{"formula": "underdense amorphous InGaZnO4 of density 5.53 g/cm³", "case": "O atom (bonded to 2 Ga and 1 Zn; to 1 In, 2 Ga and 1 Zn without the defect; 3.38 Å from the defect) at interstitial H (charge -1; as H on metal; nearest metals In at 2.0 Å, In at 2.0 Å, Zn at 2.4 Å, Zn at 2.9 Å and In at 3.1 Å)", "xc": "LAK on r2SCAN geometries", "remark": "such values missed their lab check; a learned potential made the glass; usually not the lowest form at this charge", "quadrupole coupling C_Q of ¹⁷O [MHz]": 3.85}